Calculated properties

* La-doped zinc-blende Al₀.₆₇Sc₀.₃₃N (2.08% of cations replaced), stress-free, Al₃₁Sc₁₆LaN₄₈ SQS supercell, one configuration: r²SCAN+rVV10 (remark: the same calculation in HSE06 missed its lab check) theoretical band gap Eg (counting any defect levels) 2.80 eV
* polar orthorhombic (Pca21) Hf0.5Zr0.5O2 with Y on 6.25% of the cation sites, Ga on 6.25% of the cation sites and compensating vacancies on 3.12% of the O sites, stress-free, one quasi-random Hf14Zr14Y2Ga2O62 cell, lowest unconstrained path found for polarization reversal in 32 formula units: HSE06 on r²SCAN+rVV10 geometries theoretical band gap Eg (at the transition state) 5.24 eV
* Ca₄Zr₃O₁₀ (space group P2₁/c): HSE06 on r²SCAN+rVV10 geometries (remark: the Ruddlesden-Popper cell can't hold tilts that may lower it) theoretical band gap Eg 5.76 eV
* a parallel bilayer of PtSe2 on HfS2 in AbC AbC stacking, sites lettered from the bottom, anions in capitals, strained to a common lattice: rev-vdW-DF2 with spin-orbit coupling (remark: not checked against measurements) theoretical band gap Eg 0.24 eV
* charge-compensated Al-doped HfO₂, space group Pbcn (No. 60), 6.25% cation-site doping, 1.56% of O sites vacant, on a (001) polar-phase template at -2% epitaxial strain, in its own energetically favored orientation, one Hf₃₀Al₂O₆₃ quasirandom configuration: HSE06 on r²SCAN+rVV10 geometries (remark: not checked against measurements) theoretical band gap Eg (counting any defect levels) 5.57 eV
* wurtzite Al0.75Sc0.25N with Zn on 2.08% of the cation sites and O on 2.08% of the anion sites, stress-free, one quasi-random Al35Sc12ZnN47O cell: HSE06 on r²SCAN+rVV10 geometries (remark: this method missed its lab check) theoretical band gap Eg (counting any defect levels) 4.69 eV
* wz-AlN with a cation-site B concentration of 8.33%, stress-free, Al₄₄B₄N₄₈ SQS supercell, one configuration: HSE (remark: this method missed its lab check) theoretical band gap Eg (counting any defect levels) 5.68 eV
* perovskite SrTiO3 with 1 La for Sr and 1 Al for Ti in 4 formula units, lowest arrangement found, (001) film at 0% biaxial strain, space group P1: HSE06 on r²SCAN+rVV10 geometries (remark: not checked against measurements; for one orientation of the dopants) theoretical band gap Eg 3.49 eV